First-principles data

1. rhombohedral LaAlO3 (space group R-3c, rhombohedral): PET-OMat-S+D3(BJ) (machine-learned potential) lowest zone-center optical phonon frequency (negative if imaginary) -45.43 cm-1
2. SiC3 (space group P-4m2), +4.5% biaxial strain in the (001) plane, other dimensions held: DFT (PBEsol) mean nearest-neighbour (NN) spacing 1.741 Å, shortest bond length from C to its first coordination sphere 1.700 Å, distance from C to its farthest first-shell neighbor 1.865 Å